At the RPBE//rev-vdW-DF2 level, the reaction Ir(hfac)(CO)2(g) + (CH3)2NNH2(g) → Ir(s) + 2 CF3CHO(g) + CH3NCH2(g) + HCN(g) + 2 CO(g) + 1/2 H2(g) (hfac: hexafluoroacetylacetonate) (remark: this method missed its lab check, putting depositions too far uphill) shows an electronic energy of reaction of 3.10 eV, a Gibbs free energy of reaction at 200 °C and 1 bar partial pressure of each gas of -0.99 eV, a Gibbs free energy of reaction at 300 °C and 1 bar partial pressure of each gas of -1.73 eV and a Gibbs free energy of reaction at 400 °C and 1 bar partial pressure of each gas of -2.48 eV.
According to r²SCAN, a single interstitial Ir atom in a-ZnSnO3 (charge state q = +3, electron chemical potential at midgap, average over the cells' most stable sites) (remark: not checked against measurements; a learned potential made the glass) has an insertion energy relative to bulk Ir of 0.60 eV and an insertion energy relative to an isolated Ir atom of -6.50 eV.
At the HSE06 on r2SCAN geometries level, an O atom (bonded to 1 In and 2 Ga; 2.85 Å from the defect) at an O vacancy holding one H (charge -1; as H on metal; the missing O was bonded to 1 In and 2 Ga; nearest metals In at 1.9 Å, Ga at 2.0 Å, Ga at 2.8 Å, Ga at 3.5 Å and Ga at 3.6 Å) in amorphous In-Ga oxide (In:Ga = 1:5) (remark: such values missed their lab check; a learned potential made the glass; it may ionize in a larger cell; metals trap two of the electrons, and in HSE06 such forms are almost never as stable as charge +1) shows an oxygen-17 quadrupolar coupling C_Q of 4.85 MHz.
At the r²SCAN level, a single interstitial Ga atom in a-La2Si2O7 (charge state q = +1, electron chemical potential at midgap, average over the cells' most stable sites) (remark: not checked against measurements; a learned potential made the glass) shows an insertion energy relative to bulk Ga of 0.39 eV and an insertion energy relative to an isolated Ga atom of -2.45 eV.
At the r²SCAN level, silicon on the phosphorus sublattice at the P-core 90° Shockley partial dislocation in GaP (gallium phosphide) (F-43m) (Burgers vector 1/6⟨112⟩, line along ⟨110⟩, glide plane (111), core structure: glide set, with the double-period reconstruction, one defect per 15.4 Å of line) (remark: not checked against measurements) shows a bulk defect level (0/-1) above Ev of 0.08 eV.
At the LC-ωPBE-D3(BJ)/SMD//B3LYP-D4 with no outer waters level, the aqueous conversion of [WO2(C7H4O3)(OH)2]²⁻ (distorted octahedral, singlet, ligand bound by 1 carboxyl O and 1 phenolic O) to [WO3(C7H4O3)]²⁻ (trigonal bipyramidal, singlet, ligand bound by 1 carboxyl O and 1 phenolic O) (balanced by liquid water; ligand, in any protonation state: salicylate) (remark: not checked against measurements) shows a standard Gibbs energy change (ΔG°, 25 °C) of 5.3 kJ/mol.
At the rev-vdW-DF2 level, Hf(CH3O)(MeCp)2(CH2) adsorbed on Hf/N-terminated HfN(100) (remark: this method missed its lab check) shows a formation energy relative to Hf(s), CH4(g), H2O(g) and H2(g) of 9.47 eV.
At the r2SCAN+rVV10 level, the band of the antisymmetric C-H stretch of CH3 bonded to Al (4 modes per cell) at the reacting site before the step O-H* + O-AlMe2* → (O)2AlMe* + CH4 (earlier: AlMe3 monomer binds at O-H and loses Me as CH4) on amorphous InGaZnO4 with 6.9 OH/nm² (lateral cell size 1.2 nm²) (remark: one small patch, and a learned potential made the glass; noisy force constants) shows a bond-parallel Cartesian force constant k∥ between the two bonded atoms of 29.3 eV/Å².
At the DD-PBE0 on HSE06 geometries level, a Ni substitutional on Ti in anatase titanium dioxide (charge -1, spin 1/2, about D2d symmetry, nucleus: Ti with 6 O at 1.93 to 2.03 Å, 2.99 Å from the atom with the most spin, mean of 4 alike) shows a local spin population from Voronoi analysis of 0.002 electrons.
According to TASK, an N vacancy near the interface of SiO2 on Si3N4 (model 2) (a-Si3N4 side, 4.9 Å from interface 2, site with 3 Si nearest neighbors) (remark: one site in one model; the carrier is trapped on other atoms nearby; its rebonding leaves an atom further out short of a bond; not converged with the cell's size; the same calculation in HSE06 missed its lab check) has an effective U for charge state +1 of 1.80 eV.
According to collision-limit rate theory on ωB97M-V//ωB97X-D3(BJ), the gas-phase ligand-exchange reaction CuI + SiH2Cl2 → CuH + SiHCl2I (remark: not checked against measurements; no saddle was found, and the real rate may be far lower; a second search found a slower path, over a saddle) has a decadic logarithm of an upper limit on the reaction rate constant in cm³ per molecule per second at 100 °C in the high-pressure limit of -22.0, a decadic logarithm of an upper limit on the reaction rate constant in cm³ per molecule per second at 200 °C in the high-pressure limit of -19.4, a decadic logarithm of an upper limit on the reaction rate constant in cm³ per molecule per second at 300 °C in the high-pressure limit of -17.6 and a decadic logarithm of an upper limit on the reaction rate constant in cm³ per molecule per second at 400 °C in the high-pressure limit of -16.4.
At the harmonic transition-state theory on rev-vdW-DF2 level, the surface step MoCl5* + Zn* → MoCl4* + ZnCl* on an Mo(110) slab carrying 14.3 preadsorbed Zn atoms per nm² (simulation cell of 1.12 nm² in the surface plane) (remark: this method missed its lab check on clean surfaces' barriers; close to its periodic image, so may depend on the cell's size; the path may rise further; only an estimate, as no saddle converged; may be too fast, as any rise to the separated fragments isn't counted) shows a common logarithm of the rate constant of the forward reaction in s⁻¹ per site, at 200 °C and unit coverages of 10.1, a common logarithm of the rate constant of the forward reaction in s⁻¹ per site, at 300 °C and unit coverages of 10.4 and a common logarithm of the rate constant of the forward reaction in s⁻¹ per site, at 400 °C and unit coverages of 10.6.
At the r2SCAN with HSE06 band edges level, interstitial Mn in Aurivillius-phase SrBi2Ta2O9 (Cmc21) (remark: a lower state may be missing; less sure for a partly filled d or f shell; the host's gap is unsure) shows an E(+2/+1) - E_VBM of 3.36 eV and an E_CBM - E(+2/+1) of 0.40 eV.
According to r2SCAN ΔSCF on r2SCAN+rVV10 geometries, a C atom (in C2H5O; bonded to 2 H, O and C) of the adsorbed product of the step OH* + EtOH → OEt* + H2O on hydroxylated rutile-phase SnO2(110) with 4.7 on-top OH and 4.7 bridging OH per square nanometre (surface concentration Γ = 0.78 nm⁻²) (remark: not checked against measurements; the product may have lower forms) has a ΔEB C 1s (ref. C bonded to 2 H, O and C in gaseous EtOH) of -1.34 eV, an initial-state part of the C 1s shift (relative to C bonded to 2 H, O and C in gaseous EtOH) of 0.12 eV and a final-state (screening) part of the C 1s shift (relative to C bonded to 2 H, O and C in gaseous EtOH) of -1.46 eV.
At the HSE06 level, Cl on O's site next to Cl on O's site in alpha-Al2O3 (R-3c) (charge +1, spin 1/2, about C1 symmetry, nucleus: Al with 3 O at 1.78 to 1.80 Å, part of the defect and with the most spin) (remark: this charge is never the stable one; the isotropic part lacks core polarization) shows a ²⁷Al Fermi contact coupling A_iso of 1107 MHz and a b(²⁷Al) = (A∥ − A_iso)/2 of 39.7 MHz.
According to rev-vdW-DF2, H2 adsorbed on Ru(0001) precovered with 9.8 NH per nm² (1.02 nm² cell) (remark: this method missed its lab check on clean surfaces) has an adsorption energy ΔE_ads (exothermic negative) of -0.10 eV.
According to r²SCAN, ZrB2 (zirconium diboride) (P6/mmm) (AlB2-type crystal, [10-10] tensile test, cell otherwise free to relax) has a length of the most stretched B–B bond at 10% tensile strain of 2.160 Å and a length of the most stretched B–B bond at 12.5% tensile strain of 2.287 Å.
According to ωB97M-V//ωB97X-D3(BJ), the pre-reaction complex of the gas-phase ligand exchange PtF6 + SiH2Cl2 → PtClF5 + SiH2ClF (2S+1 = 3) (remark: not checked against measurements; strong spin-orbit coupling is left out) has a relative enthalpy at 298 K (vs. separated reactants) of -119.9 kJ/mol.
According to HISS, interstitial H near the interface of Al2SiO5 on GaN(0001) (3.3 Å into the amorphous Al2SiO5 from interface 2, the N face, (000-1), of GaN against Al2SiO5, bonded to 1 O at charge +1, bonded to 2 Al at charge -1) (remark: one site in one model; includes a wider rearrangement of the stack; not converged with the cell's size; the same calculation in HSE06 missed its lab check) has a trap energy ET − EV for the +1/-1 transition, with respect to the GaN valence band of 3.36 eV.
According to r2SCAN+rVV10 + transition-state theory with a kT/h prefactor, a Si dangling bond (backed by two Si and one Ge, a model of the Pb1 centre) near the interface of SiO2/Si0.75Ge0.25(001) strained to Si (1.0 Å into the Si0.75Ge0.25 from interface 1, total charge 0, reaction: Si-H + HCl → Si-Cl + H2) (remark: one path at one site in one model; not checked against measurements) has a log10(k_forward [s⁻¹]), ZPE included, at 125 °C of -0.7, a log10(k_forward [s⁻¹]), ZPE included, at 400 °C of 5.1, a base-10 logarithm of the reverse rate constant (s⁻¹) including zero-point energy at 125 °C of 1.6 and a base-10 logarithm of the reverse rate constant (s⁻¹) including zero-point energy at 400 °C of 6.5.
At the RPBE on r2SCAN geometries level, Cr migration by the interstitial mechanism in TiC (Fm-3m) (remark: not checked against measurements) shows an Em (3D) of 0.73 eV and a transition-state solution energy of Cr, highest saddle, vs. elemental bulk Cr of 7.02 eV.
According to rev-vdW-DF2, SiH3Cl on the Si-terminated TiSi2(111) slab (Strukturbericht C54, initial I adatom density 5.9 per nm²) (simulation cell of 1.36 nm² in the surface plane) (remark: the layer has a lower arrangement that the search missed) has a net Bader charge of the adsorbate of -0.03 e, an adsorption-induced work function change of 0.13 eV and a highest-frequency harmonic mode of the adsorbate of 2197 cm^-1.
At the r²SCAN level, a Zn atom (bonded to 4 O at 1.99 to 2.10 Å) in amorphous In-Zn oxide (In:Zn = 1:2) (defect-free, quenched sample 4) (remark: such values missed their lab check; a learned potential made the glass) shows a ⁶⁷Zn quadrupolar coupling constant C_Q of 20.7 MHz and a quadrupolar asymmetry of 0.53.
At the transition-state theory on r2SCAN+rVV10 level, an isolated silver adatom on the (111) surface of gold subjected to 3% tensile biaxial strain (remark: not checked against measurements) shows a hopping rate per path in the easiest direction at 25 °C of 4e+10 s⁻¹ and a hopping rate per path in the easiest direction at 100 °C of 8.7e+10 s⁻¹.